{"compound": "amorphous SiO2 with a surface OH concentration of 4.1 per nm²", "system": "reaction O-H* + O-Cu(dmap)* → (O)2Cu* + Hdmap (later ligand exchange; following O-H* + Cu(dmap)2 → O-Cu(dmap)* + Hdmap; the grafted Cu is bonded to one O of the surface; dmap = 1-dimethylamino-2-propoxo), in-plane supercell area 1.45 nm²", "method": "HSE06-D3(BJ)//r²SCAN+rVV10", "remark": "not checked against measurements; may be largely strain; one patch of a glass that a learned potential made", "net reaction energy to the desorbed, separated products [eV]": 2.66, "reaction energy to the adsorbed products, before desorption [eV]": -0.22, "ΔE_des of the gaseous product [eV]": 2.88}
{"compound": "diamond (C)", "system": "substitutional S, charge +1, spin 1/2, about C3v symmetry, nucleus: C with 4 C at 1.54 to 1.56 Å, 2.94 Å from the atom with the most spin, mean of 3 alike", "method": "r²SCAN on HSE06 geometries", "remark": "in a test radical the isotropic part was over 25% off the all-electron value", "A_iso(¹³C) [MHz]": 29.8, "dipolar ¹³C hyperfine coupling constant T (A∥ = a_iso + 2T) [MHz]": 0.94}
{"compound": "initially bare InP(110), after adsorbing 12.2 O per nm²", "system": "1.47 nm² cell", "method": "rev-vdW-DF2//r²SCAN+rVV10", "remark": "a rebuilt layer, which a real surface needn't reach; r2SCAN+rVV10 missed its lab check on level shifts", "E_vac(modified) − E_vac(unmodified), each relative to the potential deep in the slab [eV]": 0.39}
{"compound": "Si(110) covered with hydrogen except at the reacting site", "system": "band of the Si-C stretch of CH3 bonded to Si (mixed with the wag of SiH2 bonded to C and Ge; one mode per cell) at the reacting site after the step SiH3CH3(g) → SiH2CH3* + H* (at two bonded surface atoms (bare Ge and bare Ge)), 1.3 nm² per periodic cell", "method": "rev-vdW-DF2", "remark": "not checked against measurements; the product may have lower forms", "infrared intensity I_⊥ (per cell, field perpendicular to the surface plane) [km/mol]": 26}
{"compound": "Dy2O3", "space_group": "Ia-3", "system": "Cr on Dy's site, on the 8a site with 6 O neighbours at a mean 2.28 Å", "method": "r2SCAN", "Cr–O nearest-neighbour bond length for charge +3 [Å]": 1.72, "Cr dopant offset from the lattice site at q = +3 [Å]": 0.29}
{"compound": "fragmentation of surface-bound SiBr3CH3 into SiBr3 and CH3 adsorbates on ZrSi2(021) (Si as the terminating layer, unit cell edges c < a < b)", "method": "optB88-vdW//rev-vdW-DF2", "remark": "the same calculation in rev-vdW-DF2 missed its lab check; only an estimate, as no saddle converged; further bonds break past the saddle", "E_TS − E_IS, with the adsorbed reactant as initial state [eV]": 1.16, "transition-state energy referenced to the vapor-phase reactant [eV]": 0.54}
{"compound": "ordered Ga0.5Al0.5Sb", "space_group": "#115", "system": "Ru dopant on an Al site, chemically ordered alloy, elemental reservoirs (Δμ_i = 0 for all species)", "method": "HSE06", "remark": "a hybrid suits this metal reservoir poorly; not checked against measurements", "defect formation energy at mid-gap [eV]": 2.16, "most stable charge state with the Fermi level at midgap [e]": 0.00, "charge-state +1 formation energy (E_F at the VB maximum) [eV]": 1.73, "charge-state 0 formation energy (E_F at the VB maximum) [eV]": 2.16, "charge-state -1 formation energy (E_F at the VB maximum) [eV]": 2.91, "charge-state -2 formation energy (E_F at the VB maximum) [eV]": 3.96}
{"compound": "clean Si-Co-Si trilayer-terminated CoSi2(111)", "system": "C atom (bonded to 3 H and C; one of 2 alike) of intact adsorbed iPrOH, coverage = 0.91/nm2", "method": "r²SCAN ΔSCF on r²SCAN+rVV10 geometries", "remark": "not checked against measurements; the hole is probably overscreened in this small cell", "core-level C 1s binding-energy shift (relative to C bonded to 3 H and C in gaseous iPrOH, a mean over 2 such atoms, after adding the adsorbate-free surface's work function) [eV]": 0.12, "final-state (screening) part of the C 1s shift (relative to C bonded to 3 H and C in gaseous iPrOH, a mean over 2 such atoms, after adding the adsorbate-free surface's work function) [eV]": -1.61}
{"compound": "perovskite BaZrO3 with 1 Zn_Zr and 2 Ta_Zr substitutions in 8 formula units", "system": "zero-stress geometry in P4/m, lowest-energy atomic arrangement found, axes chosen so that a_pc ≤ b_pc ≤ c_pc", "method": "LDA", "remark": "not checked against measurements", "lattice parameter a [Å]": 4.104, "length of lattice vector b [Å]": 4.112, "lattice parameter c [Å]": 4.112, "volume per formula unit [Å³]": 69.39, "⟨B–X–B⟩ angle (B = octahedral cation, X = bridging anion) [°]": 174.4}
{"compound": "amorphous 1:3:6 indium-gallium-zinc oxide", "system": "O atom (neighbours Ga at 1.81 Å (which has 4 O), Zn at 1.96 Å (5 O), In at 2.11 Å (6 O)), no defects, quench #6, broadening = 1 eV, energy calibrated to expt. ZnO peak", "method": "LAK with a full core hole on r²SCAN geometries", "remark": "such values missed their lab check; a learned potential made the glass", "O K-edge absorption onset at a cross section of 0.25 Mb [eV]": 532.11, "centre of gravity of the oxygen K-edge X-ray absorption spectrum over 528–548 eV [eV]": 538.33, "energy position of peak 1 of 3 in the O K-edge X-ray absorption near-edge structure [eV]": 534.7, "E_peak (O K-edge XAS, 2nd of 3 peaks) [eV]": 539.6, "oxygen K-edge NEXAFS peak position (3rd peak out of 3) [eV]": 544.9}
{"compound": "gas-phase dissociative ionization e⁻ + MnCp(CO)2(NH3) → MnCp(CO)2⁺ + NH3 + 2 e⁻", "method": "PBE0-D3(BJ)//ωB97X-D3(BJ)", "remark": "not checked against measurements; a ground state's spin is unsure", "E_th (thermochemical, 0 K) [eV]": 7.65}
{"compound": "anatase TiO2", "space_group": "#141", "system": "Ca interstitial, in the lowest-lying minimum on its diffusion path", "method": "PBEsol", "remark": "a rival form or path lies close; not checked against measurements", "lowest principal value of the defect elastic dipole, q = +2, Fermi energy at the valence-band maximum (expansion positive) [eV]": 8.1, "middle of the three eigenvalues of the elastic dipole P, charge state q = +2, Fermi level pinned at the VBM, P > 0 for expansion [eV]": 16.0, "maximum eigenvalue of the elastic dipole tensor P_ij for q = +2 and E_F = E_VBM (positive = expansive) [eV]": 31.8}